DFT results

Calculations on the initial uptake of MoOCl4 with no inhibitor on Si(110), with one H on each top Si atom versus amorphous SiO2 with 4.1 OH per nm² (precursor at 10 Pa) with transition-state theory on HSE06-D3(BJ)//r2SCAN+rVV10 (no better than guessing on published processes) (remark: r2SCAN+rVV10 missed its lab check on sticking probabilities; first steps on ideal surfaces, not a film's selectivity; one patch of a glass that a learned potential made; the slab has a lower form; this approach missed its lab check on selectivity; uptake on H-terminated Si(110) may be too low) yield a log10 of the uptake rate on H-terminated Si(110) over that on SiO2 at 250 °C of -4.5, a log10 of the uptake rate on H-terminated Si(110) over that on SiO2 at 400 °C of -2.7 and a log10 of the uptake rate on H-terminated Si(110) over that on SiO2 at 550 °C of -1.5.